Simulation summary

TASK predicts that N_O + H near the interface of amorphous Al2O3 on amorphous InGaZn4O7 (2.2 angstroms inside the InGaZn4O7 (amorphous) from interface 1) (remark: one site in one model; one charge is only metastable; the glass itself may hold the carrier; the passivant doesn't stay bonded at the defect; its depth differs with its charge; the same calculation in HSE06 missed its lab check) has a thermodynamic transition level ε(+2/+1) relative to the valence band maximum of amorphous InGaZn4O7 of -0.08 eV. r²SCAN gives substitutional carbon (C_O) near the interface in an amorphous HfO2-on-InGaZn4O7 stack, both layers amorphous (0.2 angstroms inside the HfO2 (amorphous) from interface 1) (remark: one site in one model; one charge is only metastable; the same calculation in HSE06 missed its lab check) a thermodynamic transition level ε(-1/-2) relative to the valence band maximum of amorphous InGaZn4O7 of 1.57 eV.